Simulation summary

Calculations on monoclinic (P21/c) Hf0.5Zr0.5O2 with Sr on 6.25% of the cation sites and Nb on 12.5% of the cation sites (stress-free, one quasi-random Hf13Zr13Nb4Sr2O64 cell) with hybrid DFT (HSE06) yield a mean static permittivity (at fixed strain) of 20.6, a lowest principal static permittivity (at fixed strain) of 16.4, a middle principal static permittivity (at fixed strain) of 22.1 and a highest principal static permittivity (at fixed strain) of 23.3.
With optB86b-vdW on r2SCAN geometries, we obtain for sodium diffusing by the vacancy mechanism in HfC (Fm-3m, No. 225) (on Hf's site, paired with a vacancy of Hf, rich limits set by the pure elements or spontaneous vacancies, ignoring other compounds) (remark: the same calculation in r2SCAN missed its lab check; a lower path may be missing; diffusion in real samples may be far faster) an activation energy of diffusion with equilibrium vacancies (Hf-rich) of 11.07 eV and an activation energy of diffusion with equilibrium vacancies (C-rich) of 9.65 eV.
Calculations on Sn randomly substituted for Ru in Ru (P6_3/mmc, No. 194) (6.2 per 100 lattice sites) with DFT-PBEsol yield a density of states at the Fermi level of 0.82 states/(eV atom).
Calculations on a surface Si atom (bonded to 3 Co and 3 Si, and to W of the adsorbate; level with the adsorbate-free surface's top heavy atom) beside reacted WCl6 (split into Cl5W (on Co and Si) and Cl (on Si)) on bare CoSi2(111), ending in a Si-Co-Si trilayer (coverage 0.91 per nm²) with r2SCAN on r2SCAN+rVV10 geometries (remark: other products may be lower) yield a Bader charge of Si (ground state) of 0.55 e and a Bader charge of Si (with the core hole, counting its charge) of -0.35 e.
With HSE06 ΔSCF on r2SCAN+rVV10 geometries, we obtain for an N atom (in C8H21HfN2O; bonded to 2 C and Hf, and to Hf of the surface) of the adsorbed product of the step O-Hf(NEt2)3* + H2O → O-Hf(NEt2)2(OH)* + HNEt2 (earlier: Hf(NEt2)4 binds at O-H and loses NEt2 as HNEt2) on hydroxylated monoclinic HfO2(-111) surface (2.3 terminal OH/nm², 2.3 bridging OH/nm²) (coverage 0.76 per nm²) (remark: not checked against measurements; the product may have lower forms) a core-level N 1s binding-energy shift (relative to N bonded to 2 C and Hf in gaseous Hf(NEt2)4) of 0.52 eV.
With ωB97M-V/SMD//B3LYP-D4, we obtain for the first intermediate in the aqueous oxidation of the Si-Si bond of SiF3-SiF3 (a cluster model of silicon) by H2O2 (3 further explicit waters, etchant at 1 mol/L, multistep oxidation; at this point: adduct) a Si-Si Wiberg bond order (bond to the leaving group) of 0.82, an intrinsic atomic orbital charge on the central Si of 1.59 e, an intrinsic atomic orbital charge on the leaving Si of 1.57 e and a Si-O Wiberg bond order (new bond) of 0.31.
Calculations on a surface As atom (bonded to 3 Ga, and to Sn of the adsorbate; 0.4 Å below the adsorbate-free surface's top heavy atom) beside intact adsorbed Sn(NMe2)4 on bare GaAs(110) (coverage 0.74 per nm²) with r2SCAN+rVV10 (remark: partly dissociated, with a bond stretched by over 18%) yield a shortest bond length As-Ga of 2.43 Å, a longest bond length As-Ga of 2.47 Å and a bond length As-Sn (to the adsorbate) of 2.65 Å.
Calculations on CH3CH(CH3)OH(ads) → CH3CH(CH2)OH(ads) + H(ads) on Rh(111) at a F precoverage of 9.9 nm⁻² (1.01 nm² cell) with harmonic transition-state theory on r2SCAN+rVV10//rev-vdW-DF2 (remark: the same calculation in rev-vdW-DF2 missed its lab check on clean surfaces' barriers; the slab's lower magnetic state isn't used; may be too fast, as any rise to the separated fragments isn't counted) yield a log10 of the forward rate constant in s⁻¹ (200 °C) of 5.5, a log10 of the forward rate constant in s⁻¹ (300 °C) of 6.8 and a log10 of the forward rate constant in s⁻¹ (400 °C) of 7.7.
With binary-encounter-Bethe (BEB) theory on G0W0 levels//ωB97X-D3(BJ), we obtain for gaseous TaO(OMe)2 (name: dimethoxooxotantalum) (remark: not checked against measurements) a total electron-impact ionization cross section at 50 eV of 14.8 Å², a total electron-impact ionization cross section at 70 eV of 16.0 Å², a total electron-impact ionization cross section at 100 eV of 15.9 Å², a total electron-impact ionization cross section at 200 eV of 13.1 Å², a total electron-impact ionization cross section at 500 eV of 7.92 Å² and a total electron-impact ionization cross section at 1000 eV of 4.86 Å².
With HSE06 on r2SCAN geometries, we obtain for an O atom (bonded to 1 In, 1 Ga and 2 Zn; 3.64 Å from the defect) at an O vacancy (charge +2; the missing O was bonded to 1 In, 1 Ga and 2 Zn; nearest metals Zn at 2.1 Å, Zn at 2.3 Å, Ga at 2.3 Å, In at 2.6 Å and Ga at 2.9 Å) in amorphous multicomponent oxide with In, Ga and Zn cations in a mole ratio of 1:1:4 (remark: such values missed their lab check; a learned potential made the glass; the sign means little, as η is near 1) a quadrupole coupling C_Q of ¹⁷O of -2.59 MHz.
With r2SCAN+rVV10//rev-vdW-DF2, we obtain for SiH2I2* → SiHI2* + H* on Ni/Si-terminated NiSi(111) with 1.9 Me-amd per nm² (1.54 nm² cell, Me-amd: N,N'-dimethylacetamidinate) (remark: the same calculation in rev-vdW-DF2 missed its lab check on clean surfaces' barriers; a pose with a barely broken bond is lower; an adsorbed state may be short-lived; it may split as it lands; the layer rearranges into a higher form than its reference, and a lower one may exist; the search may have missed a lower arrangement of the layer; getting through the layer probably has a higher barrier; only an estimate, as no saddle converged) an activation barrier from the adsorbed reactant of 0.07 eV.
Calculations on an As vacancy with added F near the interface of Al2O3 on GaAs(001) terminated by Ga (1.7 Å into the GaAs from interface 1, the upper cation-terminated (001) face of GaAs against Al2O3) with DFT (r2SCAN) (remark: one site in one model; includes a wider rearrangement of the stack; its depth differs with its charge; not checked against measurements) yield a binding energy (positive if bound) relative to a free F atom (charge -1 before and after) of 4.73 eV.
With DD-PBE0 on HSE06 geometries, we obtain for an interstitial copper atom paired with calcium replacing aluminum in α-Al2O3 (charge +2, spin 1, about C1 symmetry, nucleus: O with 1 Cu at 1.92 Å and 4 Al at 1.93 to 2.13 Å, 1.92 Å from the atom with the most spin) an isotropic ¹⁷O hyperfine coupling a of -20.0 MHz, an axial ¹⁷O hyperfine coupling b (A∥ = a + 2b) of -14.4 MHz, a quadrupole coupling eQVzz/h of ¹⁷O of -3.31 MHz and a net spin on the atom (in its Voronoi cell) of 0.149 electrons.
Calculations on the (V_O + H) complex near the interface of a HfO2/SiO2 stack on a Si(001) substrate (model 2) (0.0 Å into the Si from interface 1, the upper (001) face of Si against SiO2) with HISS (remark: one site in one model; the same calculation in HSE06 missed its lab check) yield a transition level above valence band of Si (+1/-1) of 1.12 eV.
Calculations on the reaction InCH3(g) → InCH3* (adsorption of a growth species) on clean GaSb(110) (1.58 nm² cell) with RPBE//r2SCAN+rVV10 (remark: not checked against measurements) yield an adsorption energy (negative if bound) of -1.07 eV.
With harmonic transition-state theory on r2SCAN+rVV10//rev-vdW-DF2, we obtain for the decomposition of surface-bound SiH2I2 to surface-bound SiH2I and I on Si-terminated IrSi(011) (b < a < c) bearing an Si precoverage of 7.6 per nm² (1.57 nm² cell) (remark: the same calculation in rev-vdW-DF2 missed its lab check on clean surfaces' barriers; DFT didn't follow the whole path) a log10 of the forward rate constant in s⁻¹ (200 °C) of 11.1, a log10 of the forward rate constant in s⁻¹ (300 °C) of 11.3, a log10 of the forward rate constant in s⁻¹ (400 °C) of 11.5 and a log10 of the reaction probability per collision from the gas (300 °C) of -0.5.